First-principles data

pseudomorphic V film on fcc Co(100)
functional: r²SCAN+rVV10
biaxial misfit strain relative to the film's own bcc (100) plane (tensile positive): -16.7 %
biaxial strain ε vs. fcc (100) at equal volume per atom (tensile > 0): -6.5 %

pseudomorphic Os on Ru(0001)
functional: r²SCAN+rVV10
biaxial misfit strain relative to the film's own hcp (0001) plane (tensile positive): -1.2 %

Pd grown pseudomorphically on Ti(0001)
functional: r²SCAN+rVV10
biaxial coherency strain relative to the film's own unstrained face-centered cubic (111) plane (positive in tension): 6.4 %

pseudomorphic Ti on Rh(111)
functional: r²SCAN+rVV10
biaxial misfit strain relative to the film's own hcp (0001) plane (tensile positive): -8.5 %

Ir grown pseudomorphically on Pt(111)
functional: r²SCAN+rVV10
biaxial coherency strain relative to the film's own unstrained face-centered cubic (111) plane (positive in tension): 2.4 %

Ag grown pseudomorphically on Mg(0001)
functional: r²SCAN+rVV10
biaxial coherency strain relative to the film's own unstrained face-centered cubic (111) plane (positive in tension): 10.2 %

pseudomorphic Pd on bare cubic TaN(100)
functional: r²SCAN+rVV10
biaxial coherency strain relative to the film's own unstrained face-centered cubic (100) plane (positive in tension): 12.8 %
ε_∥ relative to bcc (100) at the same atomic volume (+ tensile, − compressive): 0.5 %

pseudomorphic Os on V(100)
functional: r²SCAN+rVV10
ε_∥ relative to bcc (100) at the same atomic volume (+ tensile, − compressive): -1.8 %

pseudomorphic Re on monolayer WSe2
functional: r²SCAN+rVV10
biaxial misfit strain relative to the film's own hcp (0001) plane (tensile positive): 19.9 %

pseudomorphic Os on monolayer h-BN
functional: r²SCAN+rVV10
biaxial misfit strain relative to the film's own hcp (0001) plane (tensile positive): -8.5 %

pseudomorphic Ru on TiN(111), with a full layer of O in the places of the next N
functional: r²SCAN+rVV10
biaxial misfit strain relative to the film's own hcp (0001) plane (tensile positive): 10.8 %

pseudomorphic Co on clean Ta-terminated θ-TaN(0001)
functional: r²SCAN+rVV10
biaxial misfit strain relative to the film's own hcp (0001) plane (tensile positive): 18.9 %